First-principles data

| compound | symmetry | method | remark | E_surf [J/m2] |
|---|---|---|---|---|
| SrBr2(111) slab | Pbca, No. 61 | r2SCAN meta-GGA | perhaps lowered by a distortion | 0.3 |